Calculated properties

[DFT (r2SCAN)] MgSn(AsO4)2 (space group C2/m, monoclinic), at 300 K: 50% thermal conductivity accumulation frequency at 100 nm grain size = 94 1/cm, 90% thermal conductivity accumulation frequency at 100 nm grain size = 243 1/cm
[r2SCAN+U] CdMn2O4 (space group I41/amd), at 300 K: 50% thermal conductivity accumulation frequency at 100 nm grain size = 95 1/cm, 90% thermal conductivity accumulation frequency at 100 nm grain size = 333 1/cm
[r2SCAN+rVV10] Y2CdS4 thiospinel, at 300 K: 50% thermal conductivity accumulation frequency at 100 nm grain size = 53 1/cm, 90% thermal conductivity accumulation frequency at 100 nm grain size = 151 1/cm
[DFT (r2SCAN)] layered antiperovskite Li7O2Br3, at 300 K: 50% thermal conductivity accumulation frequency at 100 nm grain size = 78 1/cm, 90% thermal conductivity accumulation frequency at 100 nm grain size = 366 1/cm